Simulation summary

tetragonal CrV$_{3}$O$_{10}$ (No. 115)
functional: r²SCAN+U+rVV10
mean Bader charge (Cr): 2.18 e
mean Bader charge (V): 2.33 e
mean Bader charge (O): -0.92 e